DFT results

## amorphous SiO₂ with 4.1 OH per 100 Å² of surface, reaction C6H4N3* + H2 → benzotriazole + H* at a full inhibitor layer of benzotriazole (bound by benzotriazole + OH* → C6H4N3* + H2O; 2.1 per nm²), at a gas pressure of 10 Pa, in a 1.45 nm² simulation cell
transition-state theory on r²SCAN+rVV10 results
remark: this method missed its lab check on layers' densities and losses; one patch of a glass that a learned potential made; the slab has a lower form
decadic logarithm of the rate constant for release of the gaseous product from the surface in s⁻¹ at 250 °C: 9.8
log10 of the reaction probability at 250 °C: -17.7

## one additional F atom incorporated in an amorphous Ta₃₆Si₁₄N₅₀ matrix, in one cell, at the highest saddle of the easiest endless path, with nearby atoms Si 2.05, Ta 2.23, Ta 2.23, N 2.27, Ta 2.57 Å away, without zero-point energy
r2SCAN results
remark: not checked against measurements; a cell of the glass isn't fully settled; for H in metallic glasses such barriers are mostly above the measured ones; a learned potential made the glass
per-atom permeation barrier relative to gaseous F₂: -1.26 eV
activation energy for diffusion: 2.60 eV

## aqueous cleavage of the Si-O bond of Si(OH)2-O in the ring Si(OH)2O(Si(OH)2O)2 (a cluster model of strained SiO2) by HF, 3 additional explicit H₂O, etchant at 1 mol L⁻¹, associative reaction path
PBE0-D3(BJ)/SMD//B3LYP-D4 results
remark: this method missed its lab check
largest free energy barrier at 25 °C measured from the reactants or any preceding minimum: 46.5 kJ mol⁻¹
decadic logarithm of the Eyring–Polanyi rate per bond in s⁻¹ at 25 °C with etchant at 1 mol dm⁻³: 4.6

## Mn at the coincidence interface of Mo(110) with Ta-terminated WC-type TaN(0001), one solute atom per 1.05 nm², matched at 15:14 surface cells, rotated by 0.4°, TaN strained by 1.4% and -0.7%
RPBE results
remark: not checked against measurements; an idealized interface, with no sites tried inside the TaN
segregation energy at the most stable site, relative to a substitutional site in bulk Mo (negative = favorable segregation): -0.13 eV

## clean (-111) surface of monoclinic ZrO₂, ordered monolayer of the amine C8H19N (R-NH2 → RNH2*, R = octyl), Γ = 2.25 molecules nm⁻², 1/cell
r²SCAN+rVV10 on rev-vdW-DF2 geometries results
remark: this kind of calculation missed its lab check; such changes were mostly too negative
WF shift vs. uncoated substrate (flat-band vacuum-level step): -1.60 eV

## 4H-SiC(0001), with one H on each top Si atom, after adsorbing 2.0 O per nm², reaction O(g) → O(surface), cell area 0.98 nm²
HSE06//r²SCAN+rVV10 results
remark: r2SCAN+rVV10 missed its lab check on metals; a rebuilt layer, which a real surface needn't reach; on the hexagonally stacked one of this polytype's two terraces
mean differential reaction energy over the range from zero to this coverage: -6.11 eV

## Br⁻ production by DEA to gas-phase SOBr with SO as the neutral fragment
CCSD(T)//ωB97X-D3(BJ) results
remark: not checked against measurements
thermochemical threshold Eth(0 K): -1.54 eV

## solid Ti(C18H24N2)(NMe2)2 (C18H24N2 has SMILES CC1(C)CC(C)(C)CC(c2ccc[n-]2)(c2ccc[n-]2)C1), P21/c molecular crystal with 4 formula units in the primitive unit cell
r²SCAN-D4//rev-vdW-DF2 results
remark: the same calculation in rev-vdW-DF2 missed its lab check on differences between like compounds
electronic sublimation energy (no vibrational corrections): 130.7 kJ mol⁻¹
enthalpy of sublimation at 298 K, estimated as the static sublimation energy minus 2RT: 125.8 kJ mol⁻¹
DFT-D4 dispersion term in the electronic sublimation energy: 87.5 kJ mol⁻¹